{"formula": "CuPt9Ta2", "sg": "No. 123", "xc": "r2SCAN meta-GGA", "Ta 5d PDOS per atom integrated over occupied states": 3.8, "normalized first moment of the occupied Ta 5d projected density of states about EF [eV]": -4.23, "Pt 5d PDOS per atom integrated over occupied states": 8.9, "normalized first moment of the occupied Pt 5d projected density of states about EF [eV]": -3.89, "Cu 3d PDOS per atom integrated over occupied states": 9.8, "normalized first moment of the occupied Cu 3d projected density of states about EF [eV]": -1.89}
{"formula": "Pb3Sb2Te2S4", "sg": "No. 166", "xc": "r²SCAN+rVV10", "Te 5s PDOS per atom integrated over occupied states": 1.9, "normalized first moment of the occupied Te 5s projected density of states about the VBM [eV]": -11.23, "Te 5p PDOS per atom integrated over occupied states": 4.2, "normalized first moment of the occupied Te 5p projected density of states about the VBM [eV]": -2.73, "S 3p PDOS per atom integrated over occupied states": 4.7, "normalized first moment of the occupied S 3p projected density of states about the VBM [eV]": -2.98}
{"formula": "InNa2AsTe4", "sg": "No. 10", "xc": "r²SCAN+rVV10", "As 4p PDOS per atom integrated over occupied states": 2.9, "normalized first moment of the occupied As 4p projected density of states about the VBM [eV]": -3.68, "Te 5s PDOS per atom integrated over occupied states": 1.8, "normalized first moment of the occupied Te 5s projected density of states about the VBM [eV]": -10.41, "Te 5p PDOS per atom integrated over occupied states": 4.5, "normalized first moment of the occupied Te 5p projected density of states about the VBM [eV]": -1.86}
{"formula": "CaAg2Al", "sg": "R-3m", "xc": "r2SCAN meta-GGA", "Ag 4d PDOS per atom integrated over occupied states": 9.8, "normalized first moment of the occupied Ag 4d projected density of states about EF [eV]": -5.39, "Al 3p PDOS per atom integrated over occupied states": 3.0, "normalized first moment of the occupied Al 3p projected density of states about EF [eV]": -2.34}
{"formula": "MoNbTa2", "sg": "No. 225", "xc": "r2SCAN meta-GGA", "Ta 5d PDOS per atom integrated over occupied states": 3.9, "normalized first moment of the occupied Ta 5d projected density of states about EF [eV]": -1.82, "Nb 4d PDOS per atom integrated over occupied states": 4.3, "normalized first moment of the occupied Nb 4d projected density of states about EF [eV]": -1.77, "Mo 4d PDOS per atom integrated over occupied states": 5.3, "normalized first moment of the occupied Mo 4d projected density of states about EF [eV]": -1.91}
{"formula": "Pt3RuSc2Si4", "sg": "No. 115", "xc": "r2SCAN meta-GGA", "Si 3p PDOS per atom integrated over occupied states": 2.9, "normalized first moment of the occupied Si 3p projected density of states about EF [eV]": -4.50}
{"formula": "SnLa4AsS2", "sg": "No. 10", "xc": "r²SCAN+rVV10", "La 5d PDOS per atom integrated over occupied states": 2.0, "La 4f PDOS per atom integrated over occupied states": 0.2, "normalized first moment of the occupied La 4f projected density of states about EF [eV]": -2.03, "Sn 5s PDOS per atom integrated over occupied states": 1.3, "normalized first moment of the occupied Sn 5s projected density of states about EF [eV]": -6.79, "Sn 5p PDOS per atom integrated over occupied states": 2.9}
{"formula": "Ir5Rh4V4", "sg": "No. 87", "xc": "r2SCAN meta-GGA", "V 3d PDOS per atom integrated over occupied states": 3.8, "normalized first moment of the occupied V 3d projected density of states about EF [eV]": -2.47, "Rh 4d PDOS per atom integrated over occupied states": 8.2, "normalized first moment of the occupied Rh 4d projected density of states about EF [eV]": -3.10, "Ir 5d PDOS per atom integrated over occupied states": 7.9, "normalized first moment of the occupied Ir 5d projected density of states about EF [eV]": -3.74}